compound; symmetry; functional; result
Hf₂MgN₄Zr; Imma, #74; r2SCAN; "daylight through a 10 nm film 77 %; width of hyperbolic range 0.00 eV; mean interband ε2 from 800 to 2500 nm 5.8"
C₁₈H₁₆FeNO₃Re; P1̄, #2; r²SCAN+rVV10; volume 10.0 Å³ per atom
RaFeRuO6; P312; r²SCAN+U; volume 14.7 Å³ per atom
B₆Ni₂₀Sn₃; Fm3̄m, #225; r2SCAN; "absorption of a small sphere in water (400 to 700 nm) 17 μm²/μm³; absorption of a small sphere in water (700 to 1350 nm) 5.9 μm²/μm³"
As₃Se₄TeY₈; R3̄m, #166; r²SCAN+rVV10; "mean Bader charge (Y) 1.73 e; mean Bader charge (As) -2.00 e; mean Bader charge (Te) -1.49 e; mean Bader charge (Se) -1.59 e"
Cr₂MgO₉P₂; Pnma, #62; r²SCAN+U; "effective density of valence states at 300 K 7e+20 per cm³; distance to the next valence band of its spin 0.00 eV; distance to the valence top of the other spin 1.60 eV"
Na₃O₈OsTl₃; C2/m, #12; HSE06; theoretical band gap 0.97 eV
In2Se2S; I41md; r²SCAN+rVV10; "hole mass (in the ab plane) 0.59 m_e; hole mass (along c) 4.1 m_e"